Simulation summary

Within LDA, Fe₃PtNi₃ (R3m) is found to have a density of states within about 0.2 eV of the Fermi level of 0.996 states/eV per atom, a spin polarisation near the Fermi level of -63.85 % and a largest spin moment on one atom of 2.721 μB.
VMoN₂ (P4/mmm) (at p = 3 GPa) was studied in LDA, where its density of states within about 0.2 eV of the Fermi level equals 0.795 states/eV per atom.
Ba₂CuO₂Te (P4/mmm) was studied in PBEsol, where its density of states within about 0.2 eV of the Fermi level equals 0.401 states/eV per atom.
HfTi₂ZrSi₄ (Pmmm) (fixed HfTi₂VSi₄ cell) was studied in optB86b-vdW, where its density of states within about 0.2 eV of the Fermi level equals 0.509 states/eV per atom.